Computed values

According to DFT-LDA, WIr2Rh (space group Cmcm) (remark: doubtful: it includes the strain energy of another functional's geometry) has an E_mix (ref. WIr3 and WRh3, both P63/mmc) of -7.142 meV/atom.

According to DFT-LDA, Ge4Sn3C (space group Pm) has a cell volume per atom of 23.4 Å³/atom.

According to GGA-PBEsol, Cd3MnSe4 (space group P-42m) has a net magnetization of 0.00 μB/atom.

According to HSE, Al4Pt (space group R-3m) (on the lattice of NiAl4) has a minimum optical phonon frequency ω_min at the Γ point (imaginary modes negative) of 98.40 1/cm.

At the HSE12s level, 1T-VTe2 (-3% biaxial strain in the (0001) plane) shows a maximum spin magnetic moment on a single atom of 1.961 Bohr magnetons.

At the PET-OMAD-S (machine-learned potential) level, B2 GaCo (remark: without LO-TO splitting) shows a highest optical phonon frequency at Γ of 237 1/cm.

According to DFT-LDA, Ga2In2NAs3 (space group R3m) has a formation energy of -0.02 eV atom⁻¹.

At the PBEsol+DMFT level, half-Heusler NiLuSb (space group F-43m) shows a maximum PM-phase persistent d-shell moment of 0.023 Bohr magnetons and a largest instantaneous d-shell moment m_inst of 0.947 Bohr magnetons.